Crystal  Symmetry  Method  Calculated bandgap energy [eV]
Sc₂ZrN₂  R3̄m  HSE06  0.00
CaZnPH  P6₃mc  r2SCAN  1.21